[PBEsol+D3(BJ)] Ca3PbF8 (calcium lead fluoride) in Pm-3m, O substitutional on F, site fraction 1/16 (remark: doubtful: it includes the strain energy of another functional's geometry): substitution energy E_sub = 3.54 eV
[SevenNet-l3i5+D3(BJ) (machine-learned potential)] ordered GaSe0.625S0.375 in P1, Cl substitutional on S (site 2 of 3), site fraction 1/6: substitution energy E_sub = 0.00 eV
[MACE-MPA-0 (machine-learned potential)] CuSi2P3 in P3m1, Ge substitutional on P (next to 4 Si), site fraction 1/12: substitution energy E_sub = -0.28 eV
[vdW-DF] MoSeTe in P6_3mc, Bi substitutional on Te, site fraction 1/8 (remark: doubtful: it includes the strain energy of another functional's geometry): substitution energy E_sub = 1.35 eV
[DFT (PBEsol)] SiC in P3m1, B substitutional on C (site 3 of 5), site fraction 1/20 (remark: doubtful): substitution energy E_sub = 2.11 eV
[rev-vdW-DF2] Ge2SbGaTe5 in P3m1, Si substitutional on Sb, site fraction 1/4: substitution energy E_sub = 0.56 eV
[SevenNet-l3i5 (machine-learned potential)] TaW2ReSe8 (tantalum tungsten rhenium selenide) in Pmm2, vanadium substitutional on W (site 1 of 2), site fraction 1/4 (remark: doubtful: it includes the strain energy of another functional's geometry): substitution energy E_sub = -0.53 eV
[SevenNet-0 (machine-learned potential)] B2 TiFe, Pt substitutional on Fe, site fraction 1/16: substitution energy E_sub = -0.73 eV
[optB88-vdW] La6GaAs (lanthanum gallium arsenide) in P4/mmm, Ge substitutional on As, site fraction 1/4 (remark: doubtful: it includes the strain energy of another functional's geometry): substitution energy E_sub = 0.75 eV
[DFT (r2SCAN)] intermetallic SrPd5 in P6/mmm, La substitutional on Sr, site fraction 1/6: substitution energy E_sub = -1.36 eV
[PBE+D3(BJ)] In3GaTeSe3 in P3m1, Si substitutional on Ga, site fraction 1/4 (remark: doubtful): substitution energy E_sub = 1.45 eV
[PET-OMat-S (machine-learned potential)] CaGaN (calcium gallium nitride) in P4/nmm, Zr substitutional on Ca, site fraction 1/8: substitution energy E_sub = -1.68 eV
[MACE-MPA-0 (machine-learned potential)] HfSiO in P4/nmm, Se substitutional on O, site fraction 1/8: substitution energy E_sub = 4.54 eV
[PET-MAD-S 1.6 (machine-learned potential)] B2 NiAl, In substitutional on Al, site fraction 1/16: substitution energy E_sub = 1.50 eV
[DFT (PBEsol)] Ga5AlN6 in P3m1, Ge substituting for N (site 1 of 6), 1 in 24: substitution energy E_sub = 5.58 eV
[DFT (r2SCAN)] Ti2WMoSi4 (titanium tungsten molybdenum silicide) in Pmm2, Zr substitutional on Ti (next to 4 Mo, 6 Si and 2 Ti), site fraction 1/8 (remark: doubtful: it includes the strain energy of another functional's geometry): substitution energy E_sub = 0.49 eV
[SevenNet-0 (machine-learned potential)] GeSi5 in I-4m2, B substitutional on Si (site 1 of 3), site fraction 1/25: substitution energy E_sub = 0.76 eV
[DFT (r2SCAN)] Ge5Si3 in P3m1, As substituting for Ge (site 2 of 5), 1 in 20: substitution energy E_sub = 0.55 eV
[DFT (PBE)] GeBi2S2Te2, Cl substituting for S (6-fold site) in a sheet, 1 in 8 (remark: doubtful: it includes the strain energy of another functional's geometry): substitution energy E_sub = -0.07 eV
[DFT (PBE)] ordered Al1.5Ga0.5O3 in Cm, Ge substitutional on Ga, site fraction 1/4: substitution energy E_sub = 2.62 eV
[SCAN] Ge3Si3N8 in Imm2, In substituting for Ge (4-fold site), 1 in 6 (remark: doubtful: it includes the strain energy of another functional's geometry): substitution energy E_sub = 2.75 eV
[AM05] LiAg3O2 (lithium silver oxide) in Ibam, Cd substitutional on Li, site fraction 1/4: substitution energy E_sub = 2.30 eV
[PET-OMAD-S (machine-learned potential)] GaSb (gallium antimonide) in P3m1, Pb substitutional on Ga, site fraction 1/18: substitution energy E_sub = 0.88 eV
[DFT-LDA] ZrTiS3Se in P3m1, Cl substitutional on Se, site fraction 1/4 (remark: doubtful: it includes the strain energy of another functional's geometry): substitution energy E_sub = -1.13 eV